Calculated properties

| compound | space group | system | functional | result |
|---|---|---|---|---|
| K2AgCoF6 | Fm-3m | - | PW91 | density of states within about 0.2 eV of the Fermi level 1.000 states/eV per atom; spin polarisation near the Fermi level -68.40 %; largest spin moment on one atom 2.596 μB |
| PbGe2C | R3m, #160 | - | rev-vdW-DF2 | density of states within about 0.2 eV of the Fermi level 0.114 states/eV per atom |
| Ru5W2Ta3 | P2/m, #10 | +1% biaxial strain in the (001) plane | DFT (r2SCAN) | density of states within about 0.2 eV of the Fermi level 0.556 states/eV per atom |
| AlSb | Cmcm | - | revPBE | density of states within about 0.2 eV of the Fermi level 0.416 states/eV per atom |